DFT results

Task: estimate the r2SCAN result for a (111)-oriented surface of trinickel silicide [Pm-3m] (remark: on (111), next to Ni).
Answer: barrier to splitting adsorbed H2O in r2SCAN 0.80 eV, barrier to splitting gaseous H2O in r2SCAN 0.35 eV, energy of H2O's fragments side by side in r2SCAN -0.84 eV and transition-state energy for splitting H2O in r2SCAN 0.354 eV